According to DFT-r2SCAN, As substituting for Si at the Σ3 (112)[1-10] symmetric tilt grain boundary in diamond-cubic Si (Si-site substitutional, d = 2.2 Å from the boundary plane, q = 0, 1 solute per 1.45 nm² of boundary area) (remark: not checked against measurements; a carrier is delocalized, so it depends on the cell's size) has a solute segregation energy, referenced to a substitutional site in bulk Si (negative values favour segregation) of -0.09 eV.